Within DFT-HSE06, the N-O pair (N_{C}–O_{i}) in 4H-CSi (4H polytype, charge 0, spin 1/2, on the quasi-cubic site of C, about Cs symmetry, nucleus: C with 4 Si at 1.88 to 1.91 Å, 3.51 Å from the atom with the most spin, mean of 2 alike) (remark: this charge is never the stable one) is found to have an isotropic ¹³C hyperfine coupling a of 18.1 MHz, an axial ¹³C hyperfine coupling b (A∥ = a + 2b) of 0.26 MHz, a net spin on the atom (in its Voronoi cell) of 0.004 electrons and a net s spin on the atom (in its PAW sphere) of 0.003 electrons.